Computed values

a vacuum-separated HfO2 (001) slab containing 4 cation planes and constructed from the non-centrosymmetric orthorhombic structure (space group Pca2_1) (Ps along c, 1 × (OH⁻ on the + face, H⁺ on the − face) adsorbed per cell of area 26 Å²) was studied in one-shot HSE06 on r2SCAN+rVV10 orbitals and geometries (remark: not checked against measurements; rough, as the bare film leaves this phase), where its H2O uptake energy of the bare film, normalised to the number of charge pairs placed on its faces (negative if favourable) equals -0.567 eV. a free-standing (001) film of 6 cation layers cut from polar orthorhombic (Pca21) Hf0.5Zr0.5O2 (polar axis c, Hf and Zr in alternate planes, with 2 H2O taken up on each face per 26 Å² cell, faces named by its polarization as cut) was studied in r2SCAN on r2SCAN+rVV10 geometries (remark: the same calculation in r2SCAN+rVV10 missed its lab check; the film left that phase as it relaxed, and what it became depends on the search; rough, as the bare film leaves this phase), where its ΔE_ads per H2O vs. the bare slab (exothermic if negative) equals -1.448 eV. a vacuum-separated ZrO2 (001) slab containing 6 cation planes and constructed from the non-centrosymmetric orthorhombic structure (space group Pca2_1) (spontaneous polarization along c, positive termination gains 1 F⁻ and negative termination has 1 O swapped for F, both per 27 Å²) was studied in one-shot HSE06 on r2SCAN+rVV10 orbitals and geometries (remark: not checked against measurements; rough, as the bare film leaves this phase), where its per-pair energy of placing charges on the bare film's surfaces by reaction with HF and elimination of H2O (negative means energetically favourable) equals -1.700 eV.